1. unsupported slab model of β-Ga2O3(010) built from 10 cation layers of the C2/m crystal, orientation given for a 12.2 × 3.0 × 5.8 Å bulk cell, each surface carrying 2 adsorbed H2O per 69 Å²: r²SCAN+rVV10 (remark: not checked against measurements; sensitive to the arrangement of H) ⟨dM–O⟩ for μ_2-O at the higher-E_vac surface 1.81 Å, average partial charge (Bader) of O with cation coordination number 2 at the higher-vacuum-level termination -1.25 e, ⟨dM–O⟩ for μ_3-O at the higher-E_vac surface 1.90 Å, average partial charge (Bader) of O with cation coordination number 3 at the higher-vacuum-level termination -1.28 e, average cation–OH bond length for OH coordinated to 1 cation on the higher-vacuum-level face 1.79 Å, average net Bader charge of OH with 1 cation neighbor at the higher-vacuum-level surface -0.62 e
2. freestanding (100)-oriented rutile GeO2 (P42/mnm) film 6 cation layers thick, 3 adsorbed H2O per face in a 2×2 cell (51 Å²): r²SCAN+rVV10 (remark: not checked against measurements) ⟨dM–O⟩ for surface μ_2-O 1.85 Å, average net atomic charge (Bader) of surface oxygen with 2 cation neighbors -1.26 e, ⟨dM–O⟩ for surface μ_3-O 1.91 Å, average net atomic charge (Bader) of surface oxygen with 3 cation neighbors -1.29 e, mean d(M–H2O) for surface H2O bonded to 1 cation 2.06 Å, average q_Bader of surface H2O bound to 1 cation 0.06 e
3. freestanding (110)-oriented film of SnO2 in the α-PbO2 structure (Pbcn, 2 cation layers thick), Miller indices referred to a 4.7 × 5.7 × 5.2 Å cell, clean surface: r²SCAN+rVV10 (remark: not checked against measurements) ⟨dM–O⟩ for surface μ_2-O 1.98 Å, average net atomic charge (Bader) of surface oxygen with 2 cation neighbors -1.19 e, ⟨dM–O⟩ for surface μ_3-O 2.06 Å, average net atomic charge (Bader) of surface oxygen with 3 cation neighbors -1.27 e
4. a free-standing (101) film of 6 cation layers cut from polar orthorhombic (Pmn21) HfO2, indexed on a 3.4 × 5.1 × 3.8 Å cell, with 1 H2O taken up on each face per 26 Å² cell, faces named by its polarization as cut: r²SCAN+rVV10 (remark: not checked against measurements; the film left that phase as it relaxed, and what it became depends on the search) avg. O bond length (O CN = 2, negative polar face) 2.00 Å, mean Bader charge on O atoms coordinated to 2 cations on the negatively poled surface -1.25 e, avg. O bond length (O CN = 3, negative polar face) 2.15 Å, mean Bader charge on O atoms coordinated to 3 cations on the negatively poled surface -1.35 e, average cation–OH bond length for 2-fold coordinated OH on the negative polar surface 2.16 Å, ⟨q_Bader⟩ for OH coordinated by 2 cations on the negative polar face -0.68 e
5. a free-standing (100) film of 6 cation layers cut from cubic (fluorite, Fm-3m) CeO2, with 1 × (O added as a peroxide) on each face per 29 Å² cell: r²SCAN+rVV10 (remark: not checked against measurements) ⟨dM–O⟩ for surface μ_2-O 2.14 Å, average net atomic charge (Bader) of surface oxygen with 2 cation neighbors -1.08 e, ⟨dM–O⟩ for surface μ_4-O 2.36 Å, average net atomic charge (Bader) of surface oxygen with 4 cation neighbors -1.22 e, mean bond distance of surface peroxide O with cation coordination number 2 2.39 Å, mean q_Bader of peroxide O (2 cation neighbours, surface) -0.59 e